Computed values

PET-OMat-S (machine-learned potential) run on Ga5AlP4Sb2 in Pmm2 finished: heat of formation = -0.3 eV per atom
SOGGA run on Ca5Au4Mg in P4/mmm, -2.4% uniaxial strain along [001] finished: uniaxial stress σ (positive in tension) = -0.923 GPa